First-principles data

compound, system, theory, remark, separation of the rhodium atom from its closest neighbor [Å]
rhodium interstitial in amorphous GeS2, "charge state +2, averaged over the lowest-energy site in each cell", r²SCAN, this method missed its lab check; a learned potential made the glass; the guest binds to a flaw of the glass in some cells; an electronic state is unsure; charge or spin leaves the guest in some cells, 2.31
single Rh interstitial in silicon-rich amorphous SiN:H with 13% H content, "charge state +1, averaged over the lowest-energy site in each cell", r²SCAN, this method missed its lab check; the glass is a bond-switching model, 1.62